Calculated properties

We ran the Bethe-Salpeter equation for an X-ray absorption spectrum (on r²SCAN's bands) on GaTl3F6 (space group Fm-3m, cubic) and found that its BSE absorption cross-section at the first F K-edge peak is 1.26 Mb.

When Cs2PtF6 (space group P-3m1) is calculated with the Bethe-Salpeter equation for an X-ray absorption spectrum (on r²SCAN's bands), the BSE absorption cross-section at the first F K-edge peak is 2.02 Mb.